{"formula": "TiSnO4", "sg": "Pmma", "case": "2 + 2 superlattice", "xc": "DFT (PBEsol)", "V/N [A^3/atom]": 12.6}
{"formula": "LiSbS3", "sg": "R3c, no. 161", "xc": "DFT (PBEsol)", "cell parameter a [Å]": 6.344, "unit-cell parameter c [Å]": 17.01, "ρ_calc [g/cm^3]": 3.778, "mean nearest-neighbour (NN) spacing [Å]": 2.479, "mean bond length at the Sb site for 6-fold coordination [Å]": 2.552}
{"formula": "WSeS", "sg": "P-3m1", "case": "4 + 4 superlattice", "xc": "PET-OMat-S+D3(BJ) (machine-learned potential)", "V/N [A^3/atom]": 18.8}
{"formula": "Ti4Ta2AlCrC4", "sg": "P-3m1", "case": "2 + 2 superlattice", "xc": "DFT (PBEsol)", "magnetization M [μ_B/atom]": 0.19}
{"formula": "ordered NiSe0.5S0.5", "sg": "P-3m1, no. 164", "case": "periodic 4/4 multilayer", "xc": "DFT (PBE)", "ρ_calc [g/cm^3]": 6.558, "mean nearest-neighbour (NN) spacing [Å]": 2.438, "cell parameter a [Å]": 3.569, "unit-cell parameter c [Å]": 20.97, "mean bond length at the S site for 6-fold coordination [Å]": 2.416, "mean bond length at the Se site for 6-fold coordination [Å]": 2.469}
{"formula": "zirconium(IV) sulfide", "case": "isolated sheet, bilayer, 0° twist, S over deeper-lying S", "xc": "PBE+rVV10L", "ionization potential [eV]": 6.38}
{"formula": "molybdenum diselenide", "case": "isolated sheet, bilayer, 180° twist, Se on top of Se", "xc": "DFT (PBEsol)", "calculated Eg [eV]": 1.40}
{"formula": "tungsten disulphide", "case": "isolated sheet, bilayer, parallel stacking, S over S", "xc": "HSE06@PBE", "electron affinity (EA) [eV]": 3.52}
{"formula": "cadmium(II) chloride", "case": "isolated sheet, bilayer, parallel stacking, Cl over Cl", "xc": "SCAN", "calculated Eg [eV]": 4.39}
{"formula": "Ba2CuO2Br", "sg": "R-3m, no. 166", "xc": "PBE+D3(BJ)", "remark": "doubtful: it includes the strain energy of another functional's geometry", "heat of formation [eV atom⁻¹]": -2.08}
{"formula": "wurtzite aluminum nitride", "sg": "P63mc, no. 186", "xc": "DFT (PBE)", "ρ_calc [g/cm^3]": 3.190, "mean nearest-neighbour (NN) spacing [Å]": 1.904, "cell parameter a [Å]": 3.132, "unit-cell parameter c [Å]": 5.024, "mean bond length at the Al site for 4-fold coordination [Å]": 1.907, "measured": "density = 3.26 g/cm³ (point group 6mm), a = 3.111, c = 4.978 Å (wurtzite, 298 K)"}
{"formula": "PtAu", "sg": "P4/mmm, no. 123", "case": "periodic 1/1 multilayer", "xc": "EAM (force field)", "V/N [A^3/atom]": 17.0}